First-principles data

We ran r2SCAN+rVV10 on hcp Zn and found that its net magnetic moment is 0.0 μB/atom.
When Al4SnBi2Te in I-42m is calculated with QSGW, the calculated band gap is 1.4 eV.
We ran r2SCAN with spin-orbit coupling on Zn3BeTe4 in P-43m and found that its band gap with spin-orbit coupling in r2SCAN is 2.01 eV.
When Pd4CuGaP in P4/mmm is calculated with r2SCAN, the density is 9.74 g/cm³, the energy above competing phases is 23 meV/atom, the cohesive energy is 4.27 eV/atom and the states at Fermi level is 0.35 per eV per atom.
When Ag2HgSiSe4 in I-4 is calculated with r2SCAN+rVV10, the elongation of the equilibrium shape is 1.19, the flatness of the equilibrium shape is 1, the share of the equilibrium shape on its main form of face is 70 %, the mean surface energy of the equilibrium shape is 0.39 J/m², the formation energy of a 5 nm particle is -0.216 eV per atom and the sphericity of the equilibrium shape is 0.92.
When the (02-21) surface of Mg2OsCu3 in R-3m is calculated with r2SCAN, the work function is 4.2 eV.
We ran r2SCAN on the (10-10) surface of Ac3Pt5 in P-62m and found that its work function is 3.0 eV.
When Sr5Nb4O15 in P-3c1 is calculated with the Bethe-Salpeter equation (on r2SCAN's bands), the binding energy of the lowest singlet exciton by the Bethe-Salpeter equation is 0.826 eV, the height of the first bright exciton above the lowest singlet is 114 meV, the separation of the lowest singlet from the first that isn't dark is 114 meV, the total oscillator strength of the first bright exciton is 0.24 per nm³, the best-polarised oscillator strength of the first bright exciton is 0.4 per nm³ and the height of the lowest singlet exciton above the lowest triplet is 151.9 meV.
We ran r2SCAN on PuHgBi2 in P4/mmm and found that its bulk modulus is 53 GPa.
When Ni7InAs2 in I4/mmm is calculated with r2SCAN, the bulk modulus is 171 GPa.
We ran r2SCAN on Ce2Ni3Si5 in Ibam and found that its shear modulus is 83 GPa and its Young's modulus is 205 GPa.
When Zr2TiN3 in Immm is calculated with r2SCAN, the shear modulus is 161 GPa and the Young's modulus is 402 GPa.
We ran r2SCAN on the (100) surface of SrZr3N4 in I4/mmm (remark: on (100), C next to Zr, H to N, Sr and Zr) and found that its barrier to splitting adsorbed CH4 in r2SCAN is 0.82 eV, its barrier to splitting gaseous CH4 in r2SCAN is 0.696 eV and its transition-state energy for splitting CH4 in r2SCAN is 0.70 eV.
We ran the study of adsorption in HSE06 (starting from r2SCAN's structures) on the (101) surface of CuBi2As in P4/mmm (remark: on one of two sides that nearly tie) and found that its adsorption energy of H by HSE06 is 0.29 eV.
We ran r2SCAN on the (100) surface of Th6Mn23-type Zr6Fe23 in Fm-3m (remark: on the Zr4Fe3 side of (100), with the saddle 0.72 eV below the gas) and found that its barrier to splitting gaseous H2O in r2SCAN is 0.00 eV.
When zincblende BeS is calculated with r2SCAN, the formation energy is -1.2 eV/atom. As measured, it has a formation enthalpy of -55.8 kcal/mol, or -1.21 eV/atom (298 K).